Computed values

crystal	symmetry	case	theory	result
ZrTiO4	P2/c	+2.4% biaxial strain in (001), no Poisson relaxation	DFT (PBEsol)	⟨dNN⟩ 1.991 Å; shortest Zr–neighbor distance in the first coordination shell 2.089 Å; distance from Zr to its farthest first-shell neighbor 2.124 Å
AgCuAl2	P2/m	(001) in-plane biaxial strain of +2.4%	PET-OMAD-S (machine-learned potential)	volume 15.2 Å³/atom
CoNi4Cu5	P-6m2	(0001) in-plane biaxial strain of +1.5%	AM05	D(E) averaged from about 0.2 eV below to about 0.2 eV above EF 0.964 states/eV per atom; spin polarisation in the vicinity of the Fermi level -26.98 %; maximum site-projected spin moment 1.613 Bohr magnetons
RbNiBO3	P212121	-	r2SCAN meta-GGA	net magnetic moment μ 0.00 μB per atom
Sr3LaTa3O12	R3m	-	DFT (PBEsol)	lattice parameter a 5.620 Å; c-axis length 27.06 Å; crystallographic density Dx 7.649 g/cm3; ⟨dNN⟩ 2.058 Å
MgZn3O4	P3m1	uniaxial [1-100] strain of -1.6%	rigid-ion Morse (force field)	E_strain 0.915 meV/atom; uniaxial stress (tension positive) -1.539 GPa
Ge3Si	P-4m2	-	DFT (PBE)	shear modulus (VRH average) 50.65 GPa; VRH Young's modulus 121.6 GPa; C11 142.1 GPa; C12 18.71 GPa; C13 42.12 GPa
MnPd3	Pm-3m	on the lattice of MnNi3	DFT (PBE)	net magnetic moment μ 0.97 μB per atom
InAlO3	Pm-3m	-	DFT (PBE)	polycrystalline longitudinal elastic wave velocity vl 6.849 km/s; polycrystalline shear wave velocity 3.645 km/s; θD from the mean sound velocity 557.8 K
HfTi2V3N6	C2/m	-	DFT (PBEsol)	D(E) averaged from about 0.4 eV below to about 0.4 eV above EF 0.552 states/eV per atom
ScAlN2	R-3m	-	HSEsol	calculated electronic band gap 1.79 eV
CsCl-type AgLa	-	(001) in-plane biaxial strain of -1%	DFT (PBE)	crystallographic density Dx 7.326 g/cm3; ⟨dNN⟩ 3.312 Å; shortest La–neighbor distance in the first coordination shell 3.312 Å; distance from La to its farthest first-shell neighbor 3.312 Å; strain perpendicular to the (001) plane 1.486 %